{"formula": "low-cristobalite SiO2(101) (single-silanol coverage: 4.9 nm⁻²)", "case": "band of the antisymmetric C-H stretch of CH3 bonded to Si (6 modes per cell) at the reacting site before the step O-SiMe3* + Sn(NMe2)4 → O-Sn(NMe2)3* + SiMe3(NMe2) (earlier: SiMe3(NMe2) binds at O-H and loses NMe2 as HNMe2), 1.6 nm² supercell", "xc": "rev-vdW-DF2", "remark": "such values missed their lab check in r2SCAN+rVV10", "intensity-weighted band centre (harmonic) [cm^-1]": 3010}